Calculated properties

Crystal; Case; Theory; Result
solid Ga(C9H19N2)2Cl (C9H19N2 has SMILES CCC(=NC(C)C)[N-]C(C)C); molecular crystal, sp. gr. C2/c, Z(primitive) = 2, assumed isotypic with the Al analogue; rev-vdW-DF2; "⟨Ga–Cl⟩ 2.252 angstrom; ⟨Ga–N⟩ 2.043 angstrom; intermolecular d_min(C···H) 2.73 angstrom; intermolecular d_min(Cl···H) 2.78 angstrom; shortest intermolecular H···H distance 2.24 angstrom; intermolecular d_min(Ga···C) 4.36 angstrom"
solid Ga2(tBu)2(NEtMe)2Cl2; molecular crystal, sp. gr. P-421c, Z(primitive) = 4, assumed isotypic with the Al analogue; rev-vdW-DF2; "⟨Ga–Cl⟩ 2.228 angstrom; ⟨Ga–C⟩ 2.002 angstrom; ⟨Ga–N⟩ 2.032 angstrom; intermolecular d_min(Cl···H) 2.84 angstrom; shortest intermolecular H···H distance 2.25 angstrom; intermolecular d_min(Cl···C) 3.46 angstrom"
solid Ga(dmap)2Cl; P-1 phase, molecular solid, 2 formula units in each primitive cell; rev-vdW-DF2; "⟨Ga–Cl⟩ 2.240 angstrom; ⟨Ga–O⟩ 1.870 angstrom; ⟨Ga–N⟩ 2.182 angstrom; intermolecular d_min(O···H) 2.27 angstrom; intermolecular d_min(C···H) 2.84 angstrom; shortest intermolecular H···H distance 2.33 angstrom"
solid Ga2(C11H24Te2)Cl6 (C11H24Te2 has SMILES CC(C)(C)[Te]CCC[Te]C(C)(C)C); P-1 phase, molecular solid, 2 formula units in each primitive cell; rev-vdW-DF2; "⟨Ga–Cl⟩ 2.199 angstrom; ⟨Ga–Te⟩ 2.662 angstrom; intermolecular d_min(Cl···H) 2.74 angstrom; shortest intermolecular C···C distance 3.34 angstrom; shortest intermolecular H···H distance 2.21 angstrom; intermolecular d_min(Ga···Cl) 4.02 angstrom"